non-crystalline Ga-Zn oxide of metal composition Ga:Zn = 2:1, Zn atom (bonded to 4 O; 2.77 Å from the defect) at an O vacancy (charge 0; the missing O was bonded to 2 Ga and 2 Zn; nearest metals Ga at 1.6 Å, Ga at 1.8 Å, Zn at 2.5 Å, Zn at 2.6 Å and Zn at 2.8 Å)
functional: r2SCAN
remark: not checked against measurements; a learned potential made the glass; with the core hole its sign may differ
initial-state Zn 1s binding-energy shift (relative to its element's mean in the defect-free film): 0.11 eV
initial-state Zn 1s binding-energy shift (relative to the same atom without the defect): 0.16 eV

non-crystalline Ga-Zn oxide of metal composition Ga:Zn = 1:1, Zn atom (bonded to 4 O; 2.94 Å from the defect) at an O vacancy holding one H (charge +1; as H on metal; the missing O was bonded to 1 Ga and 3 Zn; nearest metals Zn at 1.7 Å, Zn at 2.0 Å, Ga at 2.1 Å, Zn at 2.9 Å and Ga at 3.4 Å)
functional: r2SCAN
remark: not checked against measurements; a learned potential made the glass; without the cell's charged background, about 0.2 eV higher per unit of positive charge; with the core hole its sign may differ
initial-state Zn 1s binding-energy shift (relative to its element's mean in the defect-free film): 0.51 eV
initial-state Zn 1s binding-energy shift (relative to the same atom without the defect): 0.27 eV

amorphous indium gallium zinc oxide with an atomic ratio of In:Ga:Zn = 2:3:1, Zn atom (bonded to 4 O; 3.53 Å from the defect) at an O vacancy (charge 0; the missing O was bonded to 2 In and 1 Ga; nearest metals Ga at 1.5 Å, In at 1.7 Å, In at 2.5 Å, Ga at 2.8 Å and Zn at 3.1 Å)
functional: r2SCAN
remark: not checked against measurements; a learned potential made the glass; with the core hole its sign may differ
initial-state Zn 1s binding-energy shift (relative to its element's mean in the defect-free film): -0.39 eV
initial-state Zn 1s binding-energy shift (relative to the same atom without the defect): 0.01 eV

non-crystalline In-Zn oxide of metal composition In:Zn = 1:2, Zn atom (bonded to 4 O; 3.14 Å from the defect) at an O vacancy holding one H (charge +1; as H on metal; the missing O was bonded to 3 Zn; nearest metals Zn at 1.7 Å, Zn at 1.8 Å, Zn at 2.7 Å, Zn at 2.9 Å and Zn at 3.2 Å)
functional: r2SCAN
remark: not checked against measurements; a learned potential made the glass; without the cell's charged background, about 0.2 eV higher per unit of positive charge; with the core hole its sign may differ
initial-state Zn 1s binding-energy shift (relative to its element's mean in the defect-free film): 0.25 eV
initial-state Zn 1s binding-energy shift (relative to the same atom without the defect): -0.06 eV

non-crystalline In-Zn oxide of metal composition In:Zn = 1:5, Zn atom (neighbours O at 1.86, 1.87 and 1.92 Å; nearest metal Zn at 2.75 Å; 2.21 Å from the defect) at an O vacancy (charge +2; the missing O was bonded to 4 Zn; nearest metals Zn at 2.2 Å, Zn at 2.2 Å, Zn at 2.3 Å, Zn at 2.6 Å and In at 2.9 Å)
functional: r2SCAN
remark: not checked against measurements; a learned potential made the glass; without the cell's charged background, about 0.2 eV higher per unit of positive charge; with the core hole its sign may differ
initial-state Zn 1s binding-energy shift (relative to its element's mean in the defect-free film): 0.91 eV
initial-state Zn 1s binding-energy shift (relative to the same atom without the defect): 1.11 eV

non-crystalline Ga-Zn oxide of metal composition Ga:Zn = 1:5, Zn atom (bonded to 4 O; 2.50 Å from the defect) at an O vacancy holding two H (charge +2; as one H on metal and a hydroxyl; the missing O was bonded to 1 Ga and 3 Zn; nearest metals Ga at 1.7 Å, Zn at 2.1 Å, Zn at 2.1 Å, Zn at 2.3 Å and Zn at 3.4 Å)
functional: r2SCAN
remark: not checked against measurements; a learned potential made the glass; without the cell's charged background, about 0.2 eV higher per unit of positive charge; with the core hole its sign may differ
initial-state Zn 1s binding-energy shift (relative to its element's mean in the defect-free film): 0.29 eV
initial-state Zn 1s binding-energy shift (relative to the same atom without the defect): 0.61 eV

amorphous indium gallium zinc oxide with an atomic ratio of In:Ga:Zn = 3:1:2, Zn atom (bonded to 5 O; 3.78 Å from the defect) (the higher in shift of 2 such) at an O vacancy with one H 2.8 Å away (charge -1; as H on metal; the missing O was bonded to 2 In, 1 Ga and 1 Zn; the metals nearest to the vacant site are In at 1.5 Å, In at 2.1 Å, Zn at 2.2 Å, Ga at 2.2 Å and Ga at 3.4 Å)
functional: r2SCAN
remark: not checked against measurements; a learned potential made the glass; metals trap two of the electrons, and in HSE06 such forms are almost never as stable as charge +1; without the cell's charged background, about 0.2 eV higher per unit of positive charge; with the core hole its sign may differ
initial-state Zn 1s binding-energy shift (relative to its element's mean in the defect-free film): 0.02 eV
initial-state Zn 1s binding-energy shift (relative to the same atom without the defect): -0.13 eV

amorphous indium gallium zinc oxide with an atomic ratio of In:Ga:Zn = 1:3:6, Zn atom (bonded to 4 O; 2.54 Å from the defect) at interstitial H (charge -1; as a hydroxyl; nearest metals Ga at 2.5 Å, Zn at 2.5 Å, In at 3.0 Å, In at 3.0 Å and Ga at 3.0 Å)
functional: r2SCAN
remark: not checked against measurements; a learned potential made the glass; it may ionize in a larger cell; metals trap two of the electrons, and in HSE06 such forms are almost never as stable as charge +1; without the cell's charged background, about 0.2 eV higher per unit of positive charge; with the core hole its sign may differ
initial-state Zn 1s binding-energy shift (relative to its element's mean in the defect-free film): 0.06 eV
initial-state Zn 1s binding-energy shift (relative to the same atom without the defect): -0.20 eV

amorphous Ga-Zn oxide (Ga:Zn = 5:1), Zn atom (bonded to 4 O; 3.53 Å from the defect) at an O vacancy (charge 0; the missing O was bonded to 3 Ga; nearest metals Ga at 1.6 Å, Ga at 1.7 Å, Ga at 2.3 Å, Ga at 3.2 Å and Ga at 3.3 Å)
functional: r2SCAN
remark: not checked against measurements; a learned potential made the glass; includes a lasting rearrangement of the glass; with the core hole its sign may differ
initial-state Zn 1s binding-energy shift (relative to its element's mean in the defect-free film): 0.32 eV
initial-state Zn 1s binding-energy shift (relative to the same atom without the defect): -0.09 eV

amorphous In-Ga-Zn oxide (In:Ga:Zn = 1:4:1), Zn atom (bonded to 4 O; 3.08 Å from the defect) at interstitial H (charge +1; as a hydroxyl; nearest metals Ga at 2.3 Å, In at 2.5 Å, In at 2.5 Å, Ga at 2.6 Å and Ga at 2.8 Å)
functional: r2SCAN
remark: not checked against measurements; a learned potential made the glass; without the cell's charged background, about 0.2 eV higher per unit of positive charge; with the core hole its sign may differ
initial-state Zn 1s binding-energy shift (relative to its element's mean in the defect-free film): 0.07 eV
initial-state Zn 1s binding-energy shift (relative to the same atom without the defect): 0.19 eV

amorphous indium gallium zinc oxide with an atomic ratio of In:Ga:Zn = 2:1:3, Zn atom (bonded to 4 O; 2.83 Å from the defect) at an O vacancy (charge +2; the missing O was bonded to 3 In and 1 Zn; nearest metals In at 2.3 Å, In at 2.3 Å, In at 2.4 Å, Zn at 2.8 Å and Zn at 3.3 Å)
functional: r2SCAN
remark: not checked against measurements; a learned potential made the glass; without the cell's charged background, about 0.2 eV higher per unit of positive charge; with the core hole its sign may differ
initial-state Zn 1s binding-energy shift (relative to its element's mean in the defect-free film): 0.25 eV
initial-state Zn 1s binding-energy shift (relative to the same atom without the defect): 0.27 eV

amorphous indium gallium zinc oxide with an atomic ratio of In:Ga:Zn = 1:1:2, Zn atom (bonded to 4 O; 3.39 Å from the defect) at an O vacancy holding two H (charge 0; as two H on metals; the missing O was bonded to 1 In, 1 Ga and 2 Zn; nearest metals In at 2.1 Å, Zn at 2.1 Å, Zn at 2.1 Å, Ga at 2.5 Å and Zn at 3.4 Å)
functional: r2SCAN
remark: not checked against measurements; a learned potential made the glass; with the core hole its sign may differ
initial-state Zn 1s binding-energy shift (relative to its element's mean in the defect-free film): 0.30 eV
initial-state Zn 1s binding-energy shift (relative to the same atom without the defect): 0.17 eV